## CoPdNi2Ge2Si2 (Pm, no. 6), superlattice, 2/2 stacking
DFT-PBEsol results
average distance between Pd and its 10 nearest neighbours: 2.618 Å
average distance between Co and its 10 nearest neighbours: 2.520 Å

## PdPtGeSi (Pm, no. 6), superlattice, 1/1 stacking
DFT-PBE results
average distance between Pd and its 10 nearest neighbours: 2.730 Å
average distance between Pt and its 10 nearest neighbours: 2.732 Å